DFT results

Compound; Method; Remark; Rate per path of descending the step by a hop (25 °C) [s⁻¹]; Rate per path of descending the step by a hop (100 °C) [s⁻¹]; Rate per path of descending the step by a hop (250 °C) [s⁻¹]; Rate per path of descending the step by a hop (400 °C) [s⁻¹]
Ru monomer at a close-packed step on Cu(100); transition-state theory on r2SCAN+rVV10; "this method missed its lab check on barriers; the adatom is metastable, as it's lower once it enters or rearranges the surface"; 2.6e-10; 7.6e-06; 0.95; 640